Calculated properties

compound, space group, theory, result
C14H12BrF3O2, P2_1, r²SCAN+rVV10, C 2p electron count per atom (filled states) 2.7; mean energy of the filled carbon 2p states measured from the valence band edge -4.68 eV; H 1s electron count per atom (filled states) 0.7; mean energy of the filled hydrogen 1s states measured from the valence band edge -4.88 eV; O 2p electron count per atom (filled states) 4.4; mean energy of the filled oxygen 2p states measured from the valence band edge -4.15 eV
antifluorite diberyllium boride, -, r²SCAN, "B 2p electron count per atom (filled states) 2.6; boron 2p band centre (filled states only, Fermi level at zero) -2.88 eV"
Na2AgMnBr5, Cmc2_1, r²SCAN+U+rVV10, Ag 4d electron count per atom (filled states) 9.9; mean energy of the filled silver 4d states measured from the valence band edge -2.09 eV; Mn 3d electron count per atom (filled states) 5.2; mean energy of the filled manganese 3d states measured from the valence band edge -3.35 eV; Br 4p electron count per atom (filled states) 5.6; mean energy of the filled bromine 4p states measured from the valence band edge -2.05 eV
CeRhSn, P-62m, r²SCAN, "Sn 5s electron count per atom (filled states) 1.3; tin 5s band centre (filled states only, Fermi level at zero) -7.56 eV; Sn 5p electron count per atom (filled states) 2.6; tin 5p band centre (filled states only, Fermi level at zero) -2.58 eV"
RbScGa2Cl6, R3, r²SCAN+rVV10, Cl 3p electron count per atom (filled states) 5.5; mean energy of the filled chlorine 3p states measured from the valence band edge -2.57 eV
Nd2CoMnO6, P2_1/c, r²SCAN+U, Nd 5d electron count per atom (filled states) 1.2; mean energy of the filled neodymium 5d states measured from the valence band edge -3.41 eV; Co 3d electron count per atom (filled states) 7.1; mean energy of the filled cobalt 3d states measured from the valence band edge -2.75 eV; Mn 3d electron count per atom (filled states) 4.8; mean energy of the filled manganese 3d states measured from the valence band edge -4.23 eV
Ca4ZnFe3Si8O24, P2, r²SCAN+U, Zn 3d electron count per atom (filled states) 10; mean energy of the filled zinc 3d states measured from the valence band edge -5.75 eV; Fe 3d electron count per atom (filled states) 6.2; mean energy of the filled iron 3d states measured from the valence band edge -3.39 eV; Si 3p electron count per atom (filled states) 0.9; mean energy of the filled silicon 3p states measured from the valence band edge -6.84 eV
Ba3U2NpO9, P-3m1, r²SCAN+U, Ba 5p electron count per atom (filled states) 5.9; mean energy of the filled barium 5p states measured from the valence band edge -14.95 eV; U 6d electron count per atom (filled states) 1.5; mean energy of the filled uranium 6d states measured from the valence band edge -5.74 eV; U 5f electron count per atom (filled states) 2.8; mean energy of the filled uranium 5f states measured from the valence band edge -1.79 eV
CsTi2Br9, P2/c, r²SCAN+rVV10, Cs 5p electron count per atom (filled states) 6.0; mean energy of the filled cesium 5p states measured from the valence band edge -6.80 eV; Ti 3d electron count per atom (filled states) 2.5; Br 4p electron count per atom (filled states) 5.3; mean energy of the filled bromine 4p states measured from the valence band edge -1.74 eV
Sc3RhGa2, P4/mmm, r²SCAN, "Sc 3d electron count per atom (filled states) 1.9; scandium 3d band centre (filled states only, Fermi level at zero) -2.16 eV; Rh 4d electron count per atom (filled states) 8.4; rhodium 4d band centre (filled states only, Fermi level at zero) -2.89 eV; Ga 4s electron count per atom (filled states) 1.2; gallium 4s band centre (filled states only, Fermi level at zero) -6.70 eV"
KPbVO4, Pnma, r²SCAN, V 3d electron count per atom (filled states) 3.0; mean energy of the filled vanadium 3d states measured from the valence band edge -3.11 eV; O 2p electron count per atom (filled states) 4.9; mean energy of the filled oxygen 2p states measured from the valence band edge -2.09 eV
Y5TiP6, C2/m, r²SCAN, "Y 4d electron count per atom (filled states) 2.0; Ti 3d electron count per atom (filled states) 2.7; titanium 3d band centre (filled states only, Fermi level at zero) -2.68 eV; P 3p electron count per atom (filled states) 4.0; phosphorus 3p band centre (filled states only, Fermi level at zero) -2.84 eV"
La2NiCu3Si4, P-4m2, r²SCAN, "La 5d electron count per atom (filled states) 2.4; lanthanum 5d band centre (filled states only, Fermi level at zero) -2.79 eV; La 4f electron count per atom (filled states) 0.2; lanthanum 4f band centre (filled states only, Fermi level at zero) -2.10 eV; Ni 3d electron count per atom (filled states) 8.9; nickel 3d band centre (filled states only, Fermi level at zero) -1.93 eV"
ScPdAgAu, I-4m2, r²SCAN, "Au 5d electron count per atom (filled states) 9.6; gold 5d band centre (filled states only, Fermi level at zero) -5.15 eV"
C22H34I6N2Pd2, P-1, r²SCAN+rVV10, C 2p electron count per atom (filled states) 2.8; mean energy of the filled carbon 2p states measured from the valence band edge -5.35 eV; I 5p electron count per atom (filled states) 5.3; mean energy of the filled iodine 5p states measured from the valence band edge -1.61 eV
Mg9Ag11Al4, Cmmm, r²SCAN, "Ag 4d electron count per atom (filled states) 9.8; silver 4d band centre (filled states only, Fermi level at zero) -5.61 eV; Al 3p electron count per atom (filled states) 2.9; aluminum 3p band centre (filled states only, Fermi level at zero) -3.48 eV"
Ca2TaMoO6, P2_1/m, r²SCAN+U, Ta 5d electron count per atom (filled states) 2.4; mean energy of the filled tantalum 5d states measured from the valence band edge -5.60 eV; Mo 4d electron count per atom (filled states) 4.1; mean energy of the filled molybdenum 4d states measured from the valence band edge -2.88 eV; O 2p electron count per atom (filled states) 5.1; mean energy of the filled oxygen 2p states measured from the valence band edge -4.03 eV
La3Ni4Sb4, Immm, r²SCAN, "Sb 5s electron count per atom (filled states) 1.5; antimony 5s band centre (filled states only, Fermi level at zero) -10.00 eV; Sb 5p electron count per atom (filled states) 3.6; antimony 5p band centre (filled states only, Fermi level at zero) -3.42 eV"
La2Cu4AuSn3, P-4m2, r²SCAN, "La 5d electron count per atom (filled states) 2.2; lanthanum 5d band centre (filled states only, Fermi level at zero) -2.35 eV; La 4f electron count per atom (filled states) 0.2; lanthanum 4f band centre (filled states only, Fermi level at zero) -1.73 eV; Cu 3d electron count per atom (filled states) 9.7; copper 3d band centre (filled states only, Fermi level at zero) -3.19 eV"
Zn2RhF8, C2/m, r²SCAN, Zn 3d electron count per atom (filled states) 9.9; mean energy of the filled zinc 3d states measured from the valence band edge -4.08 eV; Rh 4d electron count per atom (filled states) 6.6; mean energy of the filled rhodium 4d states measured from the valence band edge -3.20 eV; F 2p electron count per atom (filled states) 5.6; mean energy of the filled fluorine 2p states measured from the valence band edge -3.71 eV
La12MgGe5, Immm, r²SCAN, "La 5d electron count per atom (filled states) 2.2; lanthanum 5d band centre (filled states only, Fermi level at zero) -1.32 eV; La 4f electron count per atom (filled states) 0.1; lanthanum 4f band centre (filled states only, Fermi level at zero) -1.09 eV; Ge 4s electron count per atom (filled states) 1.3; germanium 4s band centre (filled states only, Fermi level at zero) -8.14 eV"
GeVF4, Pmn2_1, r²SCAN+U, F 2p electron count per atom (filled states) 5.6; mean energy of the filled fluorine 2p states measured from the valence band edge -6.28 eV
PuICl6, C2/m, r²SCAN+rVV10, Pu 6d electron count per atom (filled states) 2.4; Pu 5f electron count per atom (filled states) 4.9; mean energy of the filled plutonium 5f states measured from the valence band edge -2.11 eV; I 5p electron count per atom (filled states) 4.7; mean energy of the filled iodine 5p states measured from the valence band edge -1.29 eV; Cl 3p electron count per atom (filled states) 5.2
Ca6SbAs2I3, C2/m, r²SCAN+rVV10, As 4p electron count per atom (filled states) 5.0; mean energy of the filled arsenic 4p states measured from the valence band edge -1.01 eV; I 5p electron count per atom (filled states) 5.7; mean energy of the filled iodine 5p states measured from the valence band edge -3.87 eV